Simulation summary

## NiAl in Pm-3m, cubic, Mn incorporated on the Ni sublattice (MnNi)
DFT (r2SCAN) results
remark: not checked against measurements; it's magnetic in only some functionals
formation energy relative to that of Mn's most stable site (extreme Ni-rich limit, where a native defect costs no energy): 1.62 eV
formation energy relative to that of Mn's most stable site (extreme Al-rich limit, where a native defect costs no energy): 0.00 eV
formation energy relative to that of Mn's most stable site (chemical potentials midway between their two extremes): 0.60 eV